Computed values

r²SCAN gives the Heusler Ni2MnSn(331) surface [No. 225] a specific surface energy of 1.48 J m⁻².
r²SCAN predicts that the Zr9S2(103) surface [No. 141] has a specific surface energy of 1.60 J m⁻².
G0W0@r2SCAN gives SrSi(BO3)2 [No. 148] a calculated fundamental band gap from G₀W₀ of 9.05 eV.
r²SCAN predicts that Ac2GaN3 [No. 15] has a formation enthalpy of -1.15 eV atom⁻¹.